CrNdO<sub>3</sub> (space group No. 62)
functional: r2SCAN+U
E<sub>f</sub>: -3.16 eV atom⁻¹

CaAsP2 (space group P-1)
functional: DFT-r2SCAN
G: 33 GPa
elastic modulus (E): 82 GPa